With r²SCAN+D3(BJ), we obtain for a two-dimensional (2D) nanosheet of Bi₂Se₂Te (two layers, turned 180°, Se over Te) an ionization energy of 5.84 eV.
With rev-vdW-DF2, we obtain for a two-dimensional (2D) nanosheet of tungsten(IV) selenide (two layers, turned 180°, Se over Se) an ionization energy of 5.33 eV.
Calculations on a sheet of CdI2 (two layers, parallel, I over a deeper I) with PBE+D3(BJ) yield an ionization energy of 6.25 eV.
With HSE, we obtain for a two-dimensional (2D) nanosheet of indium(II) sulfide (two layers, parallel, S over S) an ionization energy of 6.71 eV.
Calculations on a two-dimensional (2D) nanosheet of WSeTe (two layers, parallel, Te over a hollow) with vdW-DF (remark: doubtful) yield an ionization energy of 5.59 eV.
Calculations on a sheet of InGaSSe (two layers, turned 180°, Se over In) with r²SCAN (remark: doubtful) yield an ionization energy of 6.47 eV.
With r²SCAN+rVV10, we obtain for a two-dimensional (2D) nanosheet of moly disulfide (two layers, turned 180°, S over Mo) an ionization energy of 5.63 eV.
With PBE0@PBE, we obtain for a two-dimensional (2D) nanosheet of HfSSe (two layers, parallel, S over Hf) (remark: doubtful) an ionization energy of 6.55 eV.
Calculations on a two-dimensional (2D) nanosheet of MoSeTe (two layers, turned 180°, Te over Mo) with r²SCAN (remark: doubtful) yield an ionization energy of 5.73 eV.
Calculations on a sheet of SnBiSbTe4 (two layers, parallel, Te over a deeper Te) with rVV10 (remark: doubtful) yield an ionization energy of 5.07 eV.
Calculations on a two-dimensional (2D) nanosheet of tungsten(IV) sulfide with PBE+D3(BJ) yield an ionization energy of 5.65 eV.
Calculations on a two-dimensional (2D) nanosheet of GaInS₂ (two layers, parallel, S over a hollow) with rev-vdW-DF2 (remark: doubtful) yield an ionization energy of 6.53 eV.